Calculated properties

- (10-10) surface of AlN with one OH group bonded to each outermost aluminum and one hydrogen atom to each outermost nitrogen, band of the O-H stretch of hydrogen-bonded OH bonded to Al and Hf (one mode per cell) at the reacting site after the step O-H* + Hf(NMe2)4 → O-Hf(NMe2)3* + HNMe2, computational cell 0.9 nm² in area: PBEsol (remark: not checked against measurements; the product may have lower forms; rough, from few k-points) total in-plane IR intensity per cell (both components added) 780 km/mol
- amorphous oxide with a metal composition of In:Ga:Zn = 5:1:3, O atom (bonded to 1 In and 3 Zn; to 1 In and 2 Zn without the defect; 2.19 Å from the defect) at an O vacancy (charge +2; the missing O was bonded to 2 In and 2 Zn; nearest metals In at 2.1 Å, Zn at 2.4 Å, In at 2.6 Å, Zn at 2.8 Å and Zn at 2.8 Å): HSE06 on r2SCAN geometries (remark: such values missed their lab check; a learned potential made the glass; includes a lasting rearrangement of the glass) nuclear quadrupole coupling constant C_Q of ¹⁷O -0.96 MHz
- baddeleyite (O2Zr), point defect Se_O, charge -1, spin 1/2, on the O site with 3 Zr at a mean 2.09 Å, about C1 symmetry, nucleus: Zr with 7 O at 2.06 to 2.31 Å, 5.59 Å from the atom with the most spin: PBEsol on HSE06 geometries (remark: hardly checked against measurements for such a metal; the orbital term is left out, and may be large; the isotropic part lacks core polarization) Zr-91 spin-dipolar hyperfine constant A_dip (A∥ = A_iso + 2A_dip) 0.42 MHz
- ordered Ga0.5Al0.5Sb [P-4m2, no. 115], point defect Si_i, ordered alloy: HSE06 (remark: a lower state may be missing; this method missed its lab check) max. stable charge state q 2 e
- pseudomorphic Si0.5Ge0.5/Si(001), Ge atom (bonded to 1 Si at 2.41 Å and 2 Ge at 2.46 to 2.53 Å; 2.0 Å from the defect's centre; 4.8 Å into the Si0.5Ge0.5 from the interface) at a Ge vacancy (charge -1; spin moment 1 μB; 3.5 Å into the Si0.5Ge0.5 from the interface) in a stack: PBEsol ΔSCF on HSE06 geometries (remark: atoms' shifts narrowly missed their lab check; one small model of the interface) initial-state part of the defect-induced Ge 2p BE shift (same atom, with vs. without the defect) -0.50 eV, final-state component of the Ge 2p CLS vs. the same atom in the defect-free cell -0.19 eV
- cubic diamond (C), point defect Be_C, charge -1, spin 1/2, about C3v symmetry, nucleus: C with 3 C at 1.50 Å and 1 Be at 1.79 Å, with the most spin: DD-PBE0 on HSE06 geometries isotropic ¹³C hyperfine coupling constant 105 MHz, b(¹³C) (where A∥ = a + 2b) 49.3 MHz, net spin within the atom's Voronoi cell 0.406 electrons
- bilayer of HfSSe (S-Hf-Se from the bottom) on HfSSe (Se-Hf-S from the bottom) sliding from AcB CaB to AcB AbC stacking, site letters run upward through the stack, cations lowercase and anions uppercase: LDA (remark: not checked against measurements) single-layer 2D elastic constant C11 80.6 N/m, single-layer 2D elastic constant C12 15.5 N/m
- cubic O3Y2 [Ia-3, no. 206], H_i–H_i, charge +1, spin 1/2, about C1 symmetry, nucleus: O with 4 Y at 2.26 to 2.33 Å and 1 H at 2.33 Å, 2.33 Å from the atom with the most spin: DD-PBE0 on HSE06 geometries (remark: this charge is never the stable one) isotropic ¹⁷O HFCC -25.4 MHz, uniaxial hyperfine constant b of the oxygen-17 nucleus (A∥ = a + 2b) -16.4 MHz, CQ(¹⁷O) -1.45 MHz, net spin within the atom's Voronoi cell 0.095 electrons
- gas-phase insertion reaction of SiCl2 with IrCl3 giving Ir(SiCl3)Cl2: r2SCAN-D4//ωB97X-D3(BJ) (remark: the same calculation in ωB97M-V missed its lab check on transition metals' reaction enthalpies; strong spin-orbit coupling is left out) heat of reaction ΔH at 298 K -326.0 kJ/mol
- Si at the Σ11 (332)[1-10] STGB of Cu (fcc), solute coverage of 0.83 nm⁻²: RPBE (remark: the same calculation in r2SCAN missed its lab check) minimum segregation energy over all sites, relative to the most stable bulk Cu site (negative if bound) -0.21 eV
- baddeleyite-type HfO2, C_O–La_Hf, O site, CN = 4 (Hf), d_avg = 2.20 Å, M = 0 μB (q = -1), 1 μB (q = -2), metastable at q = -2: HSE06 (remark: a lower electronic state was found; such values missed their lab check) relaxation energy in charge state -1, from the equilibrium geometry of charge state -2 2.05 eV, electron–phonon coupling strength (Huang–Rhys factor) in charge state -1, from the geometry of charge state -2 51, 1D effective phonon energy ħΩ, charge -1, -1/-2 CCD 37 meV, 1D effective phonon energy ħΩ, charge -2, -1/-2 CCD 27 meV
- amorphous oxide with a metal composition of In:Ga:Zn = 3:1:1, O atom (bonded to 2 In and 1 Ga; 2.90 Å from the defect) at an O vacancy holding two H (charge +2; as one H on metal and a hydroxyl; the missing O was bonded to 2 In and 1 Ga; nearest metals Ga at 1.7 Å, In at 2.3 Å, In at 2.9 Å, In at 3.3 Å and Zn at 3.4 Å): r²SCAN (remark: such values missed their lab check; a learned potential made the glass; includes a lasting rearrangement of the glass) nuclear quadrupole coupling constant C_Q of ¹⁷O 5.98 MHz, asymmetry parameter η of the electric field gradient tensor 0.20
- amorphous oxide with a metal composition of In:Ga:Zn = 2:1:2, O atom (bonded to 1 In, 1 Ga and 2 Zn; 3.16 Å from the defect) at an O vacancy (charge +2; the missing O was bonded to 2 In and 1 Ga; nearest metals Ga at 2.0 Å, In at 2.2 Å, In at 2.5 Å, Ga at 3.3 Å and Zn at 3.6 Å): LAK on r2SCAN geometries (remark: such values missed their lab check; a learned potential made the glass; includes a lasting rearrangement of the glass) nuclear quadrupole coupling constant C_Q of ¹⁷O 2.17 MHz
- supported Re_6 cluster on bare β-phase Mo2N(001), most stable configuration found, no reaction with the surface: RPBE (remark: the same calculation in r2SCAN+rVV10 missed its lab check; a larger cell may hold a lower, longer shape; rests on an intact structure that is metastable against reacting with the surface; a cluster reacted with the surface in this method) energy gain per atom on clustering of isolated adatoms (positive if clustering is favorable) 1.22 eV, reaction energy for cluster(N) → cluster(N−1) + isolated adatom, all adsorbed 1.31 eV, formation energy per atom relative to the bulk metal 1.54 eV, cohesive energy per atom of the adsorbed cluster, including its bonding to the surface, vs. free atoms (positive = bound) 5.51 eV, binding energy relative to separate adsorbed clusters of 3 and 3 atoms (positive if bound) 3.52 eV
- bare bixbyite In2O3(111), surface In atom (bonded to 5 O; 0.9 Å below the adsorbate-free surface's top heavy atom) beside intact adsorbed MoF6, coverage 0.56 per nm²: HSE06 ΔSCF on r2SCAN+rVV10 geometries (remark: its lab check passed, but had no case like this; partly dissociated, with a bond stretched by over 18%; its calibration, in a metal, may not carry over; at best metastable, as a reacted form is lower; a bond of the surface opens) In 3d5/2 core ionization energy (relative to the vacuum level of the surface with no adsorbate, calibrated using one experimental peak) 449.46 eV
- theta-Al2O3, F_O–Mg_Al, charge -1, spin 1/2, on the O site with 3 Al at a mean 1.83 Å and the Al site with 6 O at a mean 1.93 Å, about C1 symmetry, nucleus: O with 2 Al at 1.74 to 1.79 Å and 1 Mg at 1.99 Å, 3.46 Å from the atom with the most spin: HSE06 (remark: this charge is never the stable one) isotropic ¹⁷O HFCC -76.8 MHz, uniaxial hyperfine constant b of the oxygen-17 nucleus (A∥ = a + 2b) -5.58 MHz, CQ(¹⁷O) -2.09 MHz, ηQ 0.52, net spin within the atom's Voronoi cell 0.054 electrons, atomic s spin population ρs (PAW sphere) 0.008 electrons
- GaP:Cd (F-43m, N_Cd = 3.9×10²⁰ cm⁻³, 1.56% of Ga sites), neutral dopants in a periodic supercell, undoped r2SCAN lattice parameters, without SOC: r²SCAN (remark: the same calculation in HSE06 missed its lab check) theoretical doping-induced band gap change between the host-like band edges -0.059 eV
- amorphous Ga-Zn-O with Ga:Zn = 1:2, O atom (bonded to 4 Zn; 2.82 Å from the defect) at an O vacancy holding two H (charge 0; as two H on metals; the missing O was bonded to 1 Ga and 3 Zn; nearest metals Ga at 1.7 Å, Zn at 2.2 Å, Zn at 2.4 Å, Zn at 2.5 Å and Zn at 3.3 Å): r²SCAN (remark: not checked against measurements; a learned potential made the glass; includes a lasting rearrangement of the glass; with the core hole its sign may differ) initial-state contribution to the O 1s binding energy shift from the average over O atoms in the defect-free film -0.21 eV, initial-state O 1s core-level binding energy shift relative to the same atom in the defect-free structure 0.22 eV
- low quartz (O2Si), Zr_Si–Zr_Si, charge +1, spin 1/2, about C1 symmetry, nucleus: Zr with 6 O at 1.90 to 2.83 Å, part of the defect, 2.17 Å from the atom with the most spin: DD-PBE0 on HSE06 geometries quadrupole interaction constant eQV_zz/h for zirconium-91 -63.6 MHz, net spin within the atom's Voronoi cell -0.020 electrons
- Ga–Sb bond cleavage in Ga(OH)2(H2O)-SbH2 (a cluster model of GaSb) by HBr in aqueous solution, 3 more waters included explicitly, 1 mol dm⁻³ etchant with its components already associated, metal first takes up the new ligand: ωB97M-V/C-PCM//B3LYP-D4 (remark: this method missed its lab check; includes the metal's uptake of water; the metal may hold too few waters) relative Gibbs energy of the pre-reactive complex (25 °C, separated reactants as zero) -40.2 kJ/mol, Gibbs energy of activation Δ‡G for TS1 measured from the isolated reactants (formation of the Ga-Br bond, 25 °C) -22.1 kJ/mol, ΔG(INT1) at 25 °C relative to separated reactants (scissile bond intact, incoming non-water ligand coordinated to the metal) -59.2 kJ/mol, free energy of the hydrogen-transfer transition state TS2 with respect to the isolated reactants at 25 °C 60.3 kJ/mol, relative free energy of the bond-intact second intermediate bearing a new non-aqua ligand on the metal (25 °C, sum of isolated reactants set to zero) 34.7 kJ/mol, Gibbs energy ΔG of the Ga–Sb bond-breaking transition state TS3 at 25 °C referenced to infinitely separated reactants 23.2 kJ/mol
- splitting of an adsorbed CHCCHC molecule into 2 CHC adspecies on Rh(100): optB88-vdW//rev-vdW-DF2 (remark: the same calculation in rev-vdW-DF2 missed its lab check) forward activation barrier from the adsorbed reactant 0.99 eV
- BeTe [F-43m, no. 216], tensile loading in the [100] direction, uniaxial stress state: r²SCAN strain energy at 1% tensile strain 0.6 meV per atom, strain energy at 2.5% tensile strain 3.6 meV per atom, strain energy at 5% tensile strain 14.3 meV per atom, strain energy at 7.5% tensile strain 32.2 meV per atom, strain energy at 10% tensile strain 57.1 meV per atom, strain energy at 12.5% tensile strain 88.9 meV per atom
- germanium (001) (clean, 2x1 reconstruction), band of the bend of GeH bonded to three Ge (one mode per cell) at the reacting site after the step SiH2Cl2(g) → SiHCl2* + H* (at the two atoms of one dimer (bare Ge and bare Ge)), computational cell 2.6 nm² in area: r2SCAN+rVV10 (remark: the product may have lower forms) vibrational frequency in the harmonic approximation 548 cm^-1, harmonic wavenumber with deuterium substituted for hydrogen 392 cm^-1
- monoclinic (P21/c) Hf0.5Zr0.5O2 with Sr on 3.12% of the cation sites and compensating vacancies on 1.56% of the O sites, clamped to the polar phase's (111) plane at +2% biaxial strain, in its own lowest orientation, one quasi-random Zr16Hf15SrO63 cell: r2SCAN+rVV10 (remark: not checked against measurements) energy referenced to the polar Pca21 film -5.3 meV per formula unit
- CuAu-I ordered In0.5Ga0.5As, Si_In–H_i, In and Ga in alternate (001) planes (the real alloy is mostly random), charge 0, Cs symmetry, local vibrational mode: the highest of 5, mainly a stretch of Si-H: PBEsol at r2SCAN's lattice harmonic vibrational frequency (64-site supercell, single k-point) 1805 cm^-1
- gaseous GaMe2(NH3), name: amminedimethylgallium: binary-encounter-Bethe (BEB) theory on G0W0 levels//ωB97X-D3(BJ) (remark: not checked against measurements) total ionization cross section at an incident electron energy of 50 eV 13.7 Å², total ionization cross section at an incident electron energy of 70 eV 14.2 Å², total ionization cross section at an incident electron energy of 100 eV 13.6 Å², total ionization cross section at an incident electron energy of 200 eV 10.8 Å², total ionization cross section at an incident electron energy of 500 eV 6.53 Å², total ionization cross section at an incident electron energy of 1000 eV 4.05 Å²
- amorphous In-Zn-O with In:Zn = 2:1, O atom (bonded to 3 In and 1 Zn; 3.26 Å from the defect) at interstitial H (charge +1; as a hydroxyl; nearest metals Zn at 2.4 Å, In at 2.8 Å, In at 2.8 Å, In at 2.9 Å and In at 3.2 Å): HSE06 on r2SCAN geometries (remark: such values missed their lab check; a learned potential made the glass) nuclear quadrupole coupling constant C_Q of ¹⁷O -3.41 MHz
- reaction SiN(CH3)2* + H* → HN(CH3)2* + Si* on Si/Ti-terminated Ti5Si3(0001): harmonic transition-state theory on rev-vdW-DF2 (remark: this method missed its lab check on barriers; the program warned about an electronic state; the saddle is only one stage's, and another may be higher; a much lower path may exist; DFT didn't follow the whole path) lg(kf/s⁻¹) at 200 °C, site-normalised, unit coverages -11.6, lg(kf/s⁻¹) at 300 °C, site-normalised, unit coverages -7.2, lg(kf/s⁻¹) at 400 °C, site-normalised, unit coverages -4.1, log10(k_rev/s⁻¹) at 300 °C, per site at unit coverages 5.0
- InN, point defect Si_In, defect charge of +1: PBEsol (remark: the host's gap nearly or wholly closes in this functional) spring constant for stretching between silicon and the closest nitrogen atom 9.2 eV/Å², Si–N stretching force constant for the 2nd to 4th nearest N atoms 8.2 eV/Å²
- the reaction TiCpCl3(g) + 2 SiH3CH3(g) → TiSi2(s) + CpH(g) + 2 CH4(g) + 3 HCl(g): r2SCAN+rVV10//rev-vdW-DF2 (remark: this method missed its lab check, putting depositions too far uphill) ZPE-uncorrected reaction energy (electronic energies only) 2.64 eV, thermodynamic driving force as ΔG of reaction at 200 °C, each gas at 1 bar 1.05 eV, thermodynamic driving force as ΔG of reaction at 300 °C, each gas at 1 bar 0.71 eV, thermodynamic driving force as ΔG of reaction at 400 °C, each gas at 1 bar 0.38 eV
- oxygen vacancy (V_O) close to the interface between amorphous La2O3 and amorphous HfO2, d = 3.2 Å from interface 2 into a-HfO2, local coordination 3 × Hf: HSE06 (remark: one site in one model) net spin magnetic moment in charge state +1 1 μB, nearest Hf–Hf spacing across the vacancy for q = +1 3.46 Å, max. Hirshfeld spin per atom (Hf, q = +1) 0.31 μB
- amorphous oxide with a metal composition of In:Ga:Zn = 2:1:3, H atom (neighbours In at 1.79 Å (which has 4 O), Zn at 1.84 Å (3 O); nearest O at 2.52 and 2.52 Å) at an O vacancy holding one H (charge -1; as H on metal; the missing O was bonded to 2 In and 2 Zn; nearest metals Zn at 1.7 Å, In at 1.8 Å, Zn at 2.0 Å, In at 2.4 Å and In at 3.5 Å): LAK on r2SCAN geometries (remark: such values missed their lab check, which had only other elements; a learned potential made the glass; it may ionize in a larger cell; metals trap two of the electrons, and in HSE06 such forms are almost never as stable as charge +1) ²H quadrupole coupling constant C_Q 0.058 MHz, asymmetry parameter η of the electric field gradient tensor 0.45